r²SCAN+rVV10 run on amorphous Si18.5B17.8O63.7 (remark: a learned potential made the glass) finished: gravimetric density = 2.013 g/cm^3, elastic modulus = 35.9 GPa, mean cation coordination number = 3.51, average bond distance = 1.513 Å, formation energy per atom (E_form) = -2.76 eV/atom
r²SCAN with HSE06's shift run on amorphous boron-carbon-nitrogen (25 at.% B, 65 at.% C and 10 at.% N, mass density 3.268 g cm⁻³) (remark: a learned potential made the glass; this method failed a lab check: refractive index) finished: RI at 633 nm = 2.963
r²SCAN with HSE06's shift run on amorphous La18.2Ti18.2O63.6 (remark: a learned potential made the glass) finished: calculated Tauc gap = 4.60 eV, RI at 633 nm = 2.149
r²SCAN+rVV10 run on amorphous phosphorus-tellurium-sulfur (15 at.% P, 50 at.% Te and 35 at.% S) (remark: a learned potential made the glass) finished: gravimetric density = 4.248 g/cm^3, elastic modulus = 16.8 GPa, mean coordination number = 2.26, average bond distance = 2.477 Å, formation energy per atom (E_form) = 0.0158 eV/atom
r²SCAN with HSE06's shift run on amorphous Ge15.7Hf8.9Pb7.1Si3.9O64.3 (remark: a learned potential made the glass) finished: calculated Tauc gap = 4.61 eV, RI at 633 nm = 1.887
r²SCAN with HSE06's shift run on amorphous Si33.1B3.7O46.1N17.1 (remark: a learned potential made the glass) finished: calculated Tauc gap = 5.76 eV, RI at 633 nm = 1.582
r²SCAN+rVV10 run on non-crystalline 66.7TiO2–25.8SiO2–7.5Ta2O5 (mol%) (remark: a learned potential made the glass) finished: gravimetric density = 4.085 g/cm^3, elastic modulus = 107 GPa, mean cation coordination number = 5.09, average bond distance = 1.868 Å, formation energy per atom (E_form) = -3.14 eV/atom
r²SCAN with HSE06's shift run on amorphous Hf30.5Al1.7La1.7O66.1 (remark: a learned potential made the glass) finished: calculated Tauc gap = 5.52 eV, RI at 633 nm = 2.068
r2SCAN meta-GGA run on amorphous iron-boron (71 at.% Fe and 29 at.% B) (remark: a learned potential made the glass) finished: gravimetric density = 7.178 g/cm^3, mean coordination number = 12.0, average bond distance = 2.415 Å, formation energy per atom (E_form) = -0.0230 eV/atom
r2SCAN meta-GGA run on non-crystalline 56.7ZnO–11.1Al2O3–21.1SiO2–11.1SnO2 (mol%) (remark: a learned potential made the glass) finished: εs = 9.28
r²SCAN with HSE06's shift run on amorphous B16.4Al12.2Si9.5O61.9 (remark: a learned potential made the glass) finished: calculated Tauc gap = 7.09 eV, RI at 633 nm = 1.503
r2SCAN meta-GGA run on amorphous Al56Mg24Si20 oxide (remark: a learned potential made the glass) finished: εs = 7.82
r2SCAN meta-GGA run on amorphous Si65La18Ti11Zr6 oxide (remark: a learned potential made the glass) finished: εs = 8.95
r2SCAN meta-GGA run on amorphous Zr19.3Si11.5La3O66.2 (remark: a learned potential made the glass) finished: εs = 14.8
r2SCAN meta-GGA run on amorphous Ca13.8Si11.3B8.9Al6.5O59.5 (remark: a learned potential made the glass) finished: εs = 8.21
r2SCAN meta-GGA run on amorphous Zn50W20Ge16Ga14 oxide (remark: a learned potential made the glass) finished: εs = 12.2
r²SCAN+rVV10 run on amorphous Ti71Nb9Te20 oxide (remark: a learned potential made the glass) finished: gravimetric density = 4.238 g/cm^3, elastic modulus = 87.0 GPa, mean cation coordination number = 5.15, average bond distance = 1.934 Å, formation energy per atom (E_form) = -2.81 eV/atom
r²SCAN+rVV10 run on amorphous arsenic-antimony-tellurium (50 at.% As, 11 at.% Sb and 39 at.% Te) (remark: a learned potential made the glass) finished: gravimetric density = 5.450 g/cm^3, elastic modulus = 23.1 GPa, mean coordination number = 2.69, formation energy per atom (E_form) = 0.0981 eV/atom
r2SCAN meta-GGA run on amorphous Hf30Lu6.4Al3.6O30N30 (remark: a learned potential made the glass) finished: εs = 24.0
r²SCAN with HSE06's shift run on amorphous germanium-silicon-tellurium-sulfur (20 at.% Ge, 12 at.% Si, 30 at.% Te and 38 at.% S) (remark: a learned potential made the glass; this method failed a lab check: Tauc gap, between like materials) finished: calculated Tauc gap = 0.932 eV
r2SCAN meta-GGA run on amorphous Zn11.4Ga10.6In10.6Ge8.1O59.3 (remark: a learned potential made the glass) finished: εs = 12.7
r²SCAN with HSE06's shift run on amorphous germanium-antimony-tellurium-selenium (27 at.% Ge, 15 at.% Sb, 29 at.% Te and 29 at.% Se) (remark: a learned potential made the glass) finished: RI at 1550 nm = 3.770
r2SCAN meta-GGA run on amorphous Si24.4P7.7O67.9 (remark: a learned potential made the glass) finished: εs = 4.17
r2SCAN meta-GGA run on amorphous Zn56Sn44 oxide (remark: a learned potential made the glass) finished: εs = 14.1